Task: estimate the r2SCAN with semicore states result for an O atom (bonded to 1 In, 1 Ga and 1 Zn at 1.81 to 2.09 Å) in melt-quenched amorphous InGaZnO4 (quench rate 3 K/ps) (defect-free, quenched sample 1) (remark: such values missed their lab check; a learned potential made the glass).
Answer: ¹⁷O quadrupolar coupling constant C_Q 5.02 MHz

Q: What does HSE06 on r2SCAN geometries give for an O atom (bonded to 1 In and 2 Ga at 1.82 to 2.23 Å) in amorphous InGaZnO_x (In/Ga/Zn molar ratio 1/3/2) (defect-free, quenched sample 2) (remark: such values missed their lab check; a learned potential made the glass)?
A: The ¹⁷O quadrupolar coupling constant C_Q is 6.28 MHz.

Task: estimate the LAK on r2SCAN geometries result for an O atom (bonded to 1 In and 2 Ga; 3.32 Å from the defect) at an O vacancy (charge +2; the missing O was bonded to 3 Ga; nearest metals Ga at 1.8 Å, Ga at 2.1 Å, Ga at 2.3 Å, In at 2.8 Å and Ga at 3.3 Å) in amorphous InGaZnO_x (In/Ga/Zn molar ratio 1/4/1) (remark: such values missed their lab check; a learned potential made the glass; includes a lasting rearrangement of the glass).
Answer: ¹⁷O quadrupolar coupling constant C_Q 4.88 MHz

Task: estimate the DFT (r2SCAN) result for an O atom (bonded to 3 In; 3.06 Å from the defect) at an O vacancy (charge 0; the missing O was bonded to 3 In; nearest metals In at 1.7 Å, In at 2.1 Å, In at 2.3 Å, In at 3.3 Å and In at 4.0 Å) in a-In2O3 (remark: such values missed their lab check; a learned potential made the glass; the structure isn't a minimum in HSE06; it may ionize in a larger cell).
Answer: ¹⁷O quadrupolar coupling constant C_Q 4.76 MHz and quadrupole asymmetry parameter η 0.38

Task: estimate the LAK on r2SCAN geometries result for an O atom (bonded to 1 In and 3 Zn; 3.35 Å from the defect) at interstitial H (charge +1; as a hydroxyl; nearest metals Zn at 2.6 Å, In at 2.8 Å, Zn at 2.8 Å, In at 2.9 Å and Ga at 3.0 Å) in amorphous InGaZnO_x (In/Ga/Zn molar ratio 5/1/3) (remark: such values missed their lab check; a learned potential made the glass; includes a lasting rearrangement of the glass).
Answer: ¹⁷O quadrupolar coupling constant C_Q 1.83 MHz

Q: What does r2SCAN with semicore states give for an O atom (bonded to 3 In at 2.07 to 2.12 Å) in amorphous InGaZnO_x (In/Ga/Zn molar ratio 2/1/1) (defect-free, quenched sample 3) (remark: such values missed their lab check; a learned potential made the glass)?
A: The ¹⁷O quadrupolar coupling constant C_Q is 2.83 MHz.

Q: What does LAK on r2SCAN geometries give for an O atom (bonded to 2 In and 2 Zn; 2.77 Å from the defect) at interstitial H (charge +1; as a hydroxyl; nearest metals Zn at 2.5 Å, Zn at 2.7 Å, Ga at 2.8 Å, In at 2.8 Å and In at 2.9 Å) in amorphous InGaZnO_x (In/Ga/Zn molar ratio 2/2/1) (remark: such values missed their lab check; a learned potential made the glass)?
A: The ¹⁷O quadrupolar coupling constant C_Q is 1.99 MHz.